Formula  Symmetry  Case  Functional  Work function [eV]
ZrNiSi  I4/mmm, No. 139  (001) face, 12.9 Å thick  optB86b-vdW  3.2
ZrCoGe  P4/nmm, No. 129  (100) face, 7.6 Å thick  WC  3.6
CoPtPdNi  I-4m2, No. 119  (100) face, 5.6 Å thick  vdW-DF-cx  5.0
Au2Cu3InSn6  R-3, No. 148  (11-20) face, 11.2 Å thick  HSE12s  4.3
CaAuCuGe2  I-4m2  (100) surface, 10.6 Å film  mBEEF  4.3
Hf6In5Sb  Cmmm, No. 65  (010) face, 13.2 Å thick  r²SCAN  3.9
Y5ScAl4  P4/mmm  (110) surface, 7.5 Å film  HSE06  3.5
MgAu2Ga  P63/mmc  (10-10) surface, 7.6 Å film  HSE06  4.4
TiV5  -  (110) slab, thickness ≈ 14 Å, indexed as {211} in the underlying cubic cell  HSE06  3.8
La5Se4S  I4/mmm, No. 139  (110) face, 6.0 Å thick  HSE06  2.6
CaHf2Ir2  I4/mmm, No. 139  (100) face, 6.6 Å thick  vdW-DF-cx  3.2
LaY3In2  -  (110) slab, thickness ≈ 9 Å, indexed as {10-10} in the underlying hexagonal cell, Pb substituted for the outermost In  HSE06  3.4